Computed values

In the lab, Ca4Al6O13 (I-43m) shows a density of 2.5 g/cm³ (sodalite type, single crystal, directly measured density). We ran r2SCAN on Ca4Al6O13 (I-43m) and found that its ρ_calc is 2.59 g/cc and its E_coh per atom is 6.19 eV/atom.
When Ta3Re3Si2B (P-62m) is calculated with r2SCAN, the ρ_calc is 15.50 g/cc, the E_hull (compound itself excluded from the hull) is -29 meV atom⁻¹, the E_coh per atom is 7.50 eV/atom and the density of states at the Fermi level is 0.39 per eV per atom.
When Re₂N (P6₃/mmc) is calculated with r2SCAN, the ρ_calc is 18.74 g/cc, the E_hull (compound itself excluded from the hull) is 41 meV atom⁻¹, the E_coh per atom is 6.68 eV/atom and the density of states at the Fermi level is 0.33 per eV per atom.
When ZnTcRe (P3̄m1) is calculated with r2SCAN, the ρ_calc is 13.44 g/cc, the E_hull (compound itself excluded from the hull) is 39 meV atom⁻¹, the E_coh per atom is 5.12 eV/atom and the density of states at the Fermi level is 0.56 per eV per atom.